Computed values

Q: What does r²SCAN+rVV10 give for wurtzite GaN co-doped with Sr (4.17% of cation sites) and Ge (4.17% of cation sites) (zero pressure, one Ga$_{44}$Sr$_{2}$Ge$_{2}$N$_{48}$ SQS) (remark: not checked against measurements)?
A: The a-axis lattice constant is 3.206 Å and the c-axis lattice constant is 5.215 Å.

Task: estimate the PBEsol ΔSCF on r²SCAN+rVV10 geometries result for a Hf atom (in C6H17HfN2O; bonded to 2 N and O, and to 2 O of the surface) of the adsorbed product of the step O-Hf(NEtMe)3* + H2O → O-Hf(NEtMe)2(OH)* + HNEtMe (earlier: Hf(NEtMe)4 binds at O-H and loses NEtMe as HNEtMe) on hydroxylated ($\bar{1}$11) face of monoclinic-phase ZrO$_{2}$ bearing 4.5 bridging OH groups per square nanometer (0.75 nm⁻² coverage) (remark: not checked against measurements; the product may have lower forms; less sure for a transition metal in a compound).
Answer: Hf 4f7/2 XPS chemical shift vs. Hf bonded to 4 N in TEMAHf vapor 0.18 eV

Q: What does HISS give for a Re-on-Ga substitution (ReGa) in β-gallium oxide (Ga site with 4 O ligands, mean bond length 1.84 Å, net spin moment 0 μB when the charge is +4 and 1 μB when it is +3, metastable geometry at charge +3)?
A: The generalized coordinate change ΔQ, charge states +4/+3 is 9.70 amu^½ Å and the maximum atomic displacement between charge states +4 and +3 is 0.65 Å.

Q: What does hybrid DFT (HSE06) give for O interstitial near the amorphous Al$_{2}$O$_{3}$/amorphous SiO$_{2}$ interface (3.4 Å inward from interface 1 in amorphous Al$_{2}$O$_{3}$, bonded to 1 O + 1 Si at q = +1 and to 2 Si at q = -2) (remark: one site in one model; the defect moves or rebonds away from this site)?
A: The net spin magnetic moment in charge state -2 is 0.00 μB, the distance from the O atom to its nearest bonded neighbor, Si, in the -2 charge state is 1.624 Å and the intrinsic atomic orbital (IAO) partial charge of O in charge state -2 is -0.90 e.

Task: estimate the HSE06 on r²SCAN geometries result for an O atom (bonded to 2 In and 1 Ga; 3.46 Å from the defect) at interstitial H (charge -1; as a hydroxyl; nearest metals Ga at 2.5 Å, In at 2.5 Å, In at 2.9 Å, In at 2.9 Å and Ga at 2.9 Å) in a-In-Ga-O (cation ratio In:Ga = 2:1) (remark: such values missed their lab check; a learned potential made the glass; metals trap two of the electrons, and in HSE06 such forms are almost never as stable as charge +1; includes a lasting rearrangement of the glass).
Answer: oxygen-17 quadrupolar coupling C_Q 3.79 MHz

Q: What does DD-r²SCAN give for the Ga–In complex (GaGe–InGe) in Ge (germanium) (total magnetic moment 0 μB for q = 0 and 1 μB for q = -1) (remark: the pair isn't bound at some charges)?
A: The generalized coordinate change ΔQ, charge states 0/-1 is 1.63 amu^½ Å and the maximum atomic displacement between charge states 0 and -1 is 0.09 Å.

Task: estimate the DFT (PBEsol) result for the band of the antisymmetric Si-O stretch of O bonded to two Si (one mode per cell) at the reacting site after the step O-H* + SiH3(NiPr2) → O-SiH3* + HNiPr2 on amorphous SiO2 with 4.1 OH per nm² (1.5 nm² cell) (remark: not checked against measurements; one small patch, and a learned potential made the glass; the product may have lower forms).
Answer: infrared intensity I$_{⊥}$ (per cell, field perpendicular to the surface plane) 140 km/mol

Task: estimate the PBE0-D3(BJ)//ωB97X-D3(BJ) result for the gas-phase dissociation TeMe(OtBu) → Te(OtBu) + CH3 (remark: not checked against measurements).
Answer: bond dissociation energy at 0 K 2.21 eV